Computed values

formula	space group	functional	ρ [g/cm^3]	decomposition energy ΔE$_d$ (compound minus competing phases) [meV/atom]	E$_{coh}$ [eV atom⁻¹]	expt.
monoclinic Ca$_3$B$_2$N$_4$	C2/m, monoclinic	r²SCAN	2.50	92	5.47	Ca3B2N4 (β, cubic, Im-3m): density = 2.511 g/cm³ (calculated from X-ray cell)